Relaxed structures from a DFT study of these cases:
- a 2-atom Ni cluster on Si(111), with one CH3 on each top Si atom
- a single Ni adatom on Si(111), with one CH3 on each top Si atom
- a 3-atom Ni cluster on Si(111), with one CH3 on each top Si atom
- a 4-atom Ni cluster on Si(111), with one CH3 on each top Si atom
- a 5-atom Ni cluster on Si(111), with one CH3 on each top Si atom
- a 6-atom Ni cluster on Si(111), with one CH3 on each top Si atom

They can include metastable forms and reference structures, such as a clean host or a free molecule. Learned potentials proposed many of the starting structures, and made any amorphous part.

A slab (C9H36Ni6Si54), relaxed in r2SCAN+rVV10 with the first 27 atoms held:
105
Lattice="11.531 0 0 -5.7655 9.9861 0 0 0 29.4" pbc="T T F"
H 1.919 1.111 2
H 5.762 1.111 2
H 9.606 1.111 2
H -0.003 4.44 2
H 3.841 4.44 2
H 7.684 4.44 2
H -1.925 7.769 2
H 1.919 7.769 2
H 5.762 7.769 2
Si 1.919 1.111 3.496
Si 5.762 1.111 3.496
Si 9.606 1.111 3.496
Si -0.003 4.44 3.496
Si 3.841 4.44 3.496
Si 7.684 4.44 3.496
Si -1.925 7.769 3.496
Si 1.919 7.769 3.496
Si 5.762 7.769 3.496
Si 3.841 0.002 4.28
Si 7.684 0.002 4.28
Si 11.528 0.002 4.28
Si 1.919 3.33 4.28
Si 5.762 3.33 4.28
Si 9.606 3.33 4.28
Si -0.003 6.659 4.28
Si 3.841 6.659 4.28
Si 7.684 6.659 4.28
Si 5.648 3.097 6.549
Si 7.722 0.004 6.62
Si -0.001 0.063 6.644
Si -1.943 3.414 6.629
Si 1.86 3.376 6.62
Si 3.942 6.722 6.636
Si 0.131 6.778 6.618
Si -2.003 9.923 6.638
Si 7.715 6.58 6.662
Si 7.665 2.224 7.336
Si 3.694 2.159 7.403
Si -0.044 2.286 7.434
Si 1.974 5.595 7.42
Si -1.763 5.692 7.356
Si 0 8.977 7.433
Si 5.942 5.151 7.521
Si 3.877 8.944 7.474
Si -3.924 8.899 7.561
Ni 5.851 7.351 7.801
Ni 8.025 4.543 8.265
Ni 3.994 5.425 8.55
Si 3.838 2.493 9.738
Si 7.622 2.486 9.666
Si -1.852 5.884 9.721
Ni -3.871 7.004 9.697
Si -0.018 2.419 9.789
Ni 5.755 3.886 9.757
Si 1.89 5.782 9.81
Si -0.024 9.136 9.776
Si 3.797 9.173 9.823
Si -3.846 9.317 9.89
Ni -1.987 3.637 10.037
Si 5.614 6.114 9.993
Si 5.742 1.397 10.555
Si 0.003 4.682 10.647
Si 1.884 8.016 10.585
Si -1.947 8.096 10.646
Si 9.545 1.386 10.655
Si 1.942 1.516 10.694
Si 7.619 4.856 10.7
Si 3.798 4.72 10.756
Si 5.751 8.284 10.81
C 5.767 1.374 12.456
C 0.069 4.688 12.549
C -1.896 8.019 12.545
C 1.888 8.003 12.491
C 9.558 1.327 12.559
C 1.948 1.48 12.587
C 7.732 4.758 12.6
C 3.787 4.72 12.654
C 5.781 8.246 12.714
H 5.167 0.546 12.839
H 6.785 1.254 12.83
H 9.07 0.43 12.945
H 1.344 0.648 12.95
H 10.585 1.342 12.93
H 5.365 2.306 12.857
H 7.324 3.804 12.943
H 1.091 4.674 12.927
H -0.421 5.586 12.932
H -2.485 7.178 12.911
H 1.278 7.188 12.884
H -0.874 7.913 12.912
H 2.903 7.877 12.871
H 1.493 8.941 12.887
H 2.965 1.351 12.962
H 9.049 2.202 12.966
H 1.54 2.402 13.003
H -0.466 3.825 12.951
H 3.231 3.868 13.05
H 4.813 4.664 13.023
H -2.776 4.845 12.968
H 3.328 5.634 13.032
H 7.13 5.559 13.04
H -2.315 8.932 12.973
H 5.172 7.418 13.083
H 6.803 8.092 13.066
H 5.401 9.169 13.153

A slab (C9H36Ni6Si54), relaxed in PBEsol with the first 27 atoms held:
105
Lattice="11.531 0 0 -5.7655 9.9861 0 0 0 29.4" pbc="T T F"
H 1.919 1.111 2
H 5.762 1.111 2
H 9.606 1.111 2
H -0.003 4.44 2
H 3.841 4.44 2
H 7.684 4.44 2
H -1.925 7.769 2
H 1.919 7.769 2
H 5.762 7.769 2
Si 1.919 1.111 3.496
Si 5.762 1.111 3.496
Si 9.606 1.111 3.496
Si -0.003 4.44 3.496
Si 3.841 4.44 3.496
Si 7.684 4.44 3.496
Si -1.925 7.769 3.496
Si 1.919 7.769 3.496
Si 5.762 7.769 3.496
Si 3.841 0.002 4.28
Si 7.684 0.002 4.28
Si 11.528 0.002 4.28
Si 1.919 3.33 4.28
Si 5.762 3.33 4.28
Si 9.606 3.33 4.28
Si -0.003 6.659 4.28
Si 3.841 6.659 4.28
Si 7.684 6.659 4.28
Si 3.958 0.086 6.605
Si 9.514 3.261 6.621
Si 5.736 3.371 6.611
Si 3.933 6.606 6.63
Si -3.749 6.801 6.558
Si 1.882 9.896 6.642
Si 5.752 9.966 6.606
Si 1.876 3.309 6.677
Si 0.004 6.565 6.657
Si 7.556 2.132 7.409
Si -1.996 5.475 7.404
Si -3.731 9.042 7.386
Si -0.109 2.16 7.468
Si 5.997 5.551 7.549
Si -0.063 8.761 7.476
Ni 5.841 7.826 7.631
Si 3.734 8.769 7.559
Si 3.703 2.175 7.658
Ni 3.94 4.494 7.654
Si 1.823 5.47 7.708
Si -2.658 5.194 9.65
Si -4.479 8.498 9.57
Si -0.706 1.79 9.731
Si 7.035 1.893 9.692
Ni 4.887 2.853 9.737
Si 4.835 5.066 9.733
Ni 6.748 6.207 9.725
Ni 4.929 9.413 9.724
Si 2.897 8.388 9.761
Si -0.648 8.51 9.771
Si 2.938 1.652 9.862
Si 0.993 4.944 9.903
Ni 2.905 6.124 9.875
Si -2.654 7.365 10.541
Si 8.832 0.634 10.622
Si 6.852 4.051 10.64
Si 1.035 0.56 10.739
Si 5.015 0.706 10.657
Si -0.951 3.928 10.703
Si 4.901 7.3 10.732
Si 1.043 7.21 10.805
Si 2.962 3.881 10.853
C -2.667 7.384 12.442
C 8.828 0.683 12.52
C 6.915 3.984 12.536
C 1.073 0.536 12.636
C 5.112 0.659 12.555
C -0.952 3.929 12.597
C 4.896 7.271 12.634
C 1.052 7.294 12.704
C 2.948 3.84 12.754
H -3.273 6.542 12.812
H -3.112 8.315 12.826
H 6.139 0.494 12.916
H 9.856 0.66 12.913
H 8.318 1.58 12.905
H 6.533 3.016 12.898
H 7.942 4.112 12.911
H -1.649 7.29 12.852
H -1.277 9.817 12.932
H 2.536 9.781 12.906
H 2.111 0.494 13.003
H 0.603 1.445 13.043
H 4.737 1.6 12.986
H -1.632 3.16 12.993
H 0.062 3.714 12.97
H 6.293 4.787 12.963
H -1.265 4.911 12.985
H 4.521 6.305 13.01
H 5.921 7.412 13.014
H 4.263 8.073 13.046
H -5.239 9.648 13.021
H 2.487 2.915 13.135
H 3.976 3.895 13.147
H 0.505 6.434 13.122
H 2.088 7.244 13.077
H 0.584 8.215 13.081
H 2.383 4.698 13.152

A slab (C9H36Ni6Si54), relaxed in rev-vdW-DF2 with the first 27 atoms held:
105
Lattice="11.531 0 0 -5.7655 9.9861 0 0 0 29.4" pbc="T T F"
H 1.919 1.111 2
H 5.762 1.111 2
H 9.606 1.111 2
H -0.003 4.44 2
H 3.841 4.44 2
H 7.684 4.44 2
H -1.925 7.769 2
H 1.919 7.769 2
H 5.762 7.769 2
Si 1.919 1.111 3.496
Si 5.762 1.111 3.496
Si 9.606 1.111 3.496
Si -0.003 4.44 3.496
Si 3.841 4.44 3.496
Si 7.684 4.44 3.496
Si -1.925 7.769 3.496
Si 1.919 7.769 3.496
Si 5.762 7.769 3.496
Si 3.841 0.002 4.28
Si 7.684 0.002 4.28
Si 11.528 0.002 4.28
Si 1.919 3.33 4.28
Si 5.762 3.33 4.28
Si 9.606 3.33 4.28
Si -0.003 6.659 4.28
Si 3.841 6.659 4.28
Si 7.684 6.659 4.28
Si 3.957 0.105 6.618
Si 9.507 3.272 6.632
Si 5.739 3.386 6.621
Si 3.922 6.619 6.639
Si -3.74 6.804 6.562
Si 5.746 9.976 6.612
Si 1.855 3.307 6.691
Si 0.004 6.581 6.672
Si 1.878 9.913 6.655
Si 7.552 2.145 7.437
Si -1.989 5.485 7.427
Si -3.73 9.049 7.39
Si -0.128 2.162 7.492
Si -0.066 8.78 7.5
Si 6.011 5.57 7.571
Si 3.715 8.773 7.586
Si 3.693 2.193 7.684
Ni 3.95 4.521 7.68
Si 1.805 5.461 7.736
Ni 5.831 7.846 7.655
Si -4.429 8.538 9.599
Si 7.07 1.925 9.744
Si -2.62 5.232 9.696
Si -0.673 1.828 9.787
Ni 4.922 2.887 9.801
Si 4.856 5.095 9.779
Ni 6.767 6.239 9.771
Si 2.933 8.43 9.821
Si -0.616 8.55 9.819
Ni 4.978 9.438 9.802
Si 2.971 1.692 9.917
Si 1.023 4.988 9.963
Ni 2.938 6.165 9.954
Si -2.616 7.405 10.591
Si 5.044 0.737 10.72
Si 8.865 0.677 10.685
Si 6.891 4.084 10.698
Si 1.077 0.6 10.795
Si -0.916 3.968 10.758
Si 4.935 7.326 10.815
Si 2.985 3.918 10.932
Si 1.071 7.263 10.871
C -2.632 7.425 12.501
C 5.122 0.717 12.629
C 8.862 0.72 12.593
C 6.952 4.041 12.605
C 1.125 0.587 12.703
C -0.904 3.971 12.663
C 4.922 7.296 12.728
C 2.982 3.891 12.843
C 1.081 7.346 12.779
H -3.264 6.607 12.874
H -1.621 7.298 12.912
H -3.039 8.371 12.883
H 6.146 0.586 13.005
H 9.888 0.68 12.985
H 8.371 1.622 12.983
H 4.727 1.659 13.036
H 6.534 3.098 12.985
H 0.117 3.789 13.029
H 7.979 4.138 12.981
H 6.363 4.873 13.017
H 2.557 9.828 12.98
H -1.254 9.877 13.022
H 2.162 0.544 13.066
H 0.662 1.5 13.102
H -1.555 3.185 13.069
H -1.243 4.941 13.054
H 4.534 6.337 13.103
H 5.945 7.425 13.116
H 4.298 8.104 13.136
H -5.186 9.706 13.1
H 2.557 2.957 13.24
H 4.009 3.983 13.229
H 2.395 4.733 13.239
H 0.517 6.5 13.201
H 2.113 7.273 13.15
H 0.636 8.277 13.158
